{"compound": "CCaFKO₃", "system": "film, in (112̄0) orientation,, thickness: approx. 8 Å", "method": "r2SCAN+rVV10", "electron affinity (EA) [eV]": 1.5}
{"compound": "1T-titanium(IV) telluride", "space_group": "P3̄m1, #164", "system": "two-dimensional (2D) nanosheet, 2-layer slab", "method": "PBEsol+D3(BJ)-ATM", "electronic density of states near the Fermi level (within about 0.2 eV) [states/eV per atom]": 0.477}